* Cd₂C₃ (space group C2/m, No. 12): DFT-PBEsol formation enthalpy 0.92 eV/atom
* ZnGeN2 (space group I-42d): BEEF-vdW formation enthalpy -0.15 eV/atom